First-principles data

Calculations on Sc3Rh4Al in P4/nmm with r²SCAN yield a bulk modulus K of 164 GPa.